DFT results

formula & symmetry & functional & result \\
\hline
BiInO$_{3}$ & Pnma, no. 62 & r²SCAN & elastic constant (C44) 71.5 GPa; elastic constant (C55) 49.6 GPa; elastic constant (C66) 71.0 GPa \\
Sr$_{2}$PtZrO$_{6}$ & Fm-3m, no. 225 & r²SCAN & elastic constant (C11) 375 GPa; elastic constant (C12) 83.9 GPa; elastic constant (C44) 66.2 GPa \\
Sc2Zr3Fe2 & C2/m & r²SCAN & elastic constant (C44) 43.5 GPa; elastic constant (C55) 35.1 GPa; elastic constant (C66) 46.0 GPa; elastic constant (C15) -6.5 GPa; elastic constant (C25) 0.9 GPa; elastic constant (C35) 0.0 GPa \\
Sc$_{2}$NiRh & P4/mmm, no. 123 & r²SCAN & elastic constant (C11) 216 GPa; elastic constant (C12) 86.3 GPa; elastic constant (C13) 95.9 GPa; elastic constant (C33) 199 GPa; elastic constant (C44) 55.3 GPa; elastic constant (C66) 51.8 GPa \\
La$_{2}$CuAgSi$_{2}$ & P-6m2, no. 187 & r²SCAN & elastic constant (C11) 159 GPa; elastic constant (C12) 51.2 GPa; elastic constant (C13) 59.0 GPa; elastic constant (C33) 103 GPa; elastic constant (C44) 45.4 GPa \\
Hf$_{2}$TiCu$_{4}$Si$_{4}$ & Immm, no. 71 & r²SCAN & elastic constant (C44) 71.6 GPa; elastic constant (C55) 87.3 GPa; elastic constant (C66) 127 GPa \\
MnRu6Ga5 & Cmmm & r²SCAN & elastic constant (C44) 135 GPa; elastic constant (C55) 134 GPa; elastic constant (C66) 80.9 GPa \\
Pd$_{2}$Tl & Pnma, no. 62 & r²SCAN & elastic constant (C44) 40.1 GPa; elastic constant (C55) 15.6 GPa; elastic constant (C66) 42.0 GPa \\
SrIrGa$_{6}$ & P4/mmm, no. 123 & r²SCAN & elastic constant (C11) 134 GPa; elastic constant (C12) 43.8 GPa; elastic constant (C13) 61.7 GPa; elastic constant (C33) 126 GPa; elastic constant (C44) 34.0 GPa; elastic constant (C66) 33.1 GPa \\
Ba$_{3}$Ni$_{2}$O$_{6}$ & I4/mmm, no. 139 & r2SCAN+U & elastic constant (C11) 164 GPa; elastic constant (C12) 79.9 GPa; elastic constant (C13) 59.4 GPa; elastic constant (C33) 155 GPa; elastic constant (C44) 40.9 GPa; elastic constant (C66) 62.0 GPa \\
gamma-Ti$_{3}$O$_{5}$ & - & r2SCAN+U & elastic constant (C46) -4.0 GPa \\
hambergite (Be$_{2}$(BO$_{3}$)(OH)) & - & r²SCAN & elastic constant (C11) 343 GPa; elastic constant (C12) 37.7 GPa; elastic constant (C13) 24.8 GPa; elastic constant (C22) 105 GPa; elastic constant (C23) 45.2 GPa; elastic constant (C33) 120 GPa \\
Y$_{3}$PdIn$_{2}$Al$_{3}$ & P-62m, no. 189 & r²SCAN & elastic constant (C11) 144 GPa; elastic constant (C12) 46.9 GPa; elastic constant (C13) 55.1 GPa; elastic constant (C33) 151 GPa; elastic constant (C44) 77.9 GPa \\
ZrVP & Pnma, no. 62 & r²SCAN & elastic constant (C11) 331 GPa; elastic constant (C12) 155 GPa; elastic constant (C13) 90.0 GPa; elastic constant (C22) 281 GPa; elastic constant (C23) 116 GPa; elastic constant (C33) 337 GPa \\
Rh$_{4}$InSn$_{6}$ & I-42m, no. 121 & r²SCAN & elastic constant (C11) 185 GPa; elastic constant (C12) 69.5 GPa; elastic constant (C13) 79.4 GPa; elastic constant (C33) 201 GPa; elastic constant (C44) 55.7 GPa; elastic constant (C66) 20.9 GPa \\
AgFeF$_{5}$ & C2/c, no. 15 & r2SCAN+U & elastic constant (C46) -6.4 GPa \\
Ti$_{2}$Ir & I4/mmm, no. 139 & r²SCAN & elastic constant (C11) 339 GPa; elastic constant (C12) 123 GPa; elastic constant (C13) 140 GPa; elastic constant (C33) 272 GPa; elastic constant (C44) 129 GPa; elastic constant (C66) 107 GPa \\
C$_{4}$H$_{9}$NaO$_{7}$ & P-1, no. 2 & r2SCAN+rVV10 & elastic constant (C45) 0.0 GPa; elastic constant (C46) -0.5 GPa; elastic constant (C56) -0.5 GPa \\
C$_{14}$H$_{14}$N$_{12}$O$_{6}$Zn & P-1, no. 2 & r2SCAN+rVV10 & elastic constant (C45) 1.1 GPa; elastic constant (C46) 0.3 GPa; elastic constant (C56) 2.5 GPa \\
Ca2MgAu4Al3 & P-4m2 & r²SCAN & elastic constant (C11) 99.7 GPa; elastic constant (C12) 58.6 GPa; elastic constant (C13) 77.8 GPa; elastic constant (C33) 100 GPa; elastic constant (C44) 22.7 GPa; elastic constant (C66) 21.9 GPa \\
Si & P222$_{1}$, no. 17 & r²SCAN & elastic constant (C11) 158 GPa; elastic constant (C12) 56.9 GPa; elastic constant (C13) 57.9 GPa; elastic constant (C22) 166 GPa; elastic constant (C23) 54.4 GPa; elastic constant (C33) 148 GPa \\
alpha-PbO & P4/nmm, no. 129 & r2SCAN+rVV10 & elastic constant (C11) 75.8 GPa; elastic constant (C12) 75.1 GPa; elastic constant (C13) 18.9 GPa; elastic constant (C33) 23.5 GPa; elastic constant (C44) 21.4 GPa; elastic constant (C66) 64.6 GPa \\
Ta$_{15}$Ru & Pm-3m, no. 221 & r²SCAN & elastic constant (C11) 289 GPa; elastic constant (C12) 172 GPa; elastic constant (C44) 59.7 GPa \\
LaTeF & P-6m2 & r²SCAN & elastic constant (C11) 134 GPa; elastic constant (C12) 65.0 GPa; elastic constant (C13) 36.6 GPa; elastic constant (C33) 123 GPa; elastic constant (C44) 38.7 GPa \\